DFT results

ωB97X-D3(BJ) run on gaseous Ru(Me-amd)2(CO)2⁺, doublet, cation of: dicarbonylbis(N,N'-dimethylacetamidinato)ruthenium finished: lowest Hirshfeld spin population on one N,N'-dimethylacetamidinato ligand = 0.01, highest Hirshfeld spin population on one N,N'-dimethylacetamidinato ligand = 0.72, lowest Hirshfeld spin population on one carbonyl ligand = 0.00, highest Hirshfeld spin population on one carbonyl ligand = 0.02